Computed values

At the PBEsol level, BaSrSc4In2Ga2 (Amm2) (remark: without LO-TO splitting) shows an ω_max(Γ) of 216 cm⁻¹.
According to r2SCAN, CsAcSeTe (R3m) (remark: without LO-TO splitting) has an ω_max(Γ) of 130 cm⁻¹.
According to HSE06+D3(BJ), dehydroxylated pyrophyllite (Al2Si4O11) (P-1) (+2.25% biaxial strain in the (001) plane) (remark: without LO-TO splitting) has an ω_max(Γ) of 1107 cm⁻¹.
According to r2SCAN, TiTaGaC (P-3m1) (+3% biaxial strain in the (0001) plane, other dimensions held) (remark: without LO-TO splitting) has an ω_max(Γ) of 637 cm⁻¹.